Computed values

1. SrNiIr [Imma]: DFT (r2SCAN) theoretical density 10.50 g/cm^3, E_coh per atom 4.71 eV per atom, N(E_F) 0.58 per eV per atom